DFT results

LaMgPt2Ga2 intermetallic [P-3m1]
functional: r²SCAN
mean Bader atomic volume of lanthanum: 22.2 Å^3
mean Bader atomic volume of magnesium: 5.6 Å^3
mean Bader atomic volume of platinum: 28.3 Å^3
mean Bader atomic volume of gallium: 16.7 Å^3

calcium dysprosium antimonide Ca3DySb3 [Cc]
functional: r2SCAN+rVV10
atomic volume: 29.3 Å3/atom